Calculated properties

Q: What does DFT-PBEsol give for AlVGe2 (R3m) (at 20 GPa)?
A: The atomic volume is 14 A^3/atom.

Task: estimate the PBE+D3 result for Hg3Bi2S2Cl8 (C2/m).
Answer: CBM effective mass 1.42 m₀